Computed values

| Formula | Space group | Case | Method | Remark | Result |
|---|---|---|---|---|---|
| Ni₃Ir₅ | I4̄m2, No. 119 | (001) biaxial strain, ε = -1.6% | r2SCAN+rVV10 | - | average DOS within approximately ±0.2 eV of the Fermi level 1.455 states/eV per atom |
| VTaTi₂N₂ | P4mm, No. 99 | (100) biaxial strain, ε = -1% | PBEsol | - | average DOS within approximately ±0.2 eV of the Fermi level 0.471 states/eV per atom; E(ε) − E(0) 3.346 meV atom⁻¹; avg. in-plane stress (+ = tension) -4.336 GPa |
| YRu3AlP | P-6m2 | - | PBEsol | doubtful | average DOS within approximately ±0.2 eV of the Fermi level 0.888 states/eV per atom |
| Ga₂NbV₂ | P4/mbm, No. 127 | under uniaxial strain of -1.6% in the [110] direction | HSE06 | - | average DOS within approximately ±0.2 eV of the Fermi level 0.356 states/eV per atom; E(ε) − E(0) 2.994 meV atom⁻¹; uniaxial stress (+ tensile, − compressive) -4.067 GPa |
| Mo₃NbCN₃ | P3m1, No. 156 | - | LAK | - | average DOS within approximately ±0.2 eV of the Fermi level 0.314 states/eV per atom |
| VAuS₂ | R3̄m, No. 166 | external pressure of 10 GPa | v2-sregTM | - | average DOS within approximately ±0.2 eV of the Fermi level 0.433 states/eV per atom; average Fermi velocity 3.803 10⁵ m/s |
| SnNiV₆ | Pm3̄, No. 200 | - | WC | - | average DOS within approximately ±0.2 eV of the Fermi level 1.714 states/eV per atom |
| 2H-tantalum disulfide | P6₃/mmc, No. 194 | (0001) biaxial strain, ε = -0.5% | r2SCAN+D3(BJ) | - | average DOS within approximately ±0.2 eV of the Fermi level 0.746 states/eV per atom; E(ε) − E(0) 0.829 meV atom⁻¹; avg. in-plane stress (+ = tension) -1.495 GPa |
| CoIrScGe | F4̄3m, No. 216 | external pressure of 10 GPa | PBEsol | - | average DOS within approximately ±0.2 eV of the Fermi level 0.348 states/eV per atom; average Fermi velocity 4.078 10⁵ m/s; electron spin polarization in an energy window around EF 74.01 %; largest atomic spin magnetic moment 0.920 Bohr magnetons |
| AuNb₃Ta₂ | Cmmm, No. 65 | - | r²SCAN | - | average DOS within approximately ±0.2 eV of the Fermi level 0.926 states/eV per atom; G_VRH 61.40 GPa; VRH Young's modulus 166.5 GPa; Poisson's ratio from the Hill-averaged bulk and shear moduli 0.356; longitudinal sound velocity vl (polycrystalline) 4.588 km/s; isotropic aggregate VS 2.171 km/s |
| Co2NiAl5 | R-3m | - | PBEsol | - | average DOS within approximately ±0.2 eV of the Fermi level 0.831 states/eV per atom; electron spin polarization in an energy window around EF -49.48 %; largest atomic spin magnetic moment 1.269 Bohr magnetons |
| La₆C₂InSb | Fm3̄m, No. 225 | - | PBEsol | - | average DOS within approximately ±0.2 eV of the Fermi level 0.586 states/eV per atom; G_VRH 40.89 GPa; VRH Young's modulus 101.3 GPa; C11 132.0 GPa; C12 30.99 GPa; C44 35.49 GPa |
| In₂NBi | P3m1, No. 156 | fixed In₂NSb cell | r²SCAN | - | average DOS within approximately ±0.2 eV of the Fermi level 0.347 states/eV per atom |
| V2Ru | I4/mmm | - | PBEsol | - | average DOS within approximately ±0.2 eV of the Fermi level 0.741 states/eV per atom; average Fermi velocity 4.232 10⁵ m/s; G_VRH 114.7 GPa; VRH Young's modulus 299.5 GPa; C11 436.4 GPa; C12 180.8 GPa |
| Sr2RuAlS6 | Fm-3m | - | PBEsol | - | average DOS within approximately ±0.2 eV of the Fermi level 0.917 states/eV per atom |
| Bi₃Se₄ | R3̄m, No. 166 | under uniaxial strain of +1% in the [0001] direction | TM | - | average DOS within approximately ±0.2 eV of the Fermi level 0.376 states/eV per atom |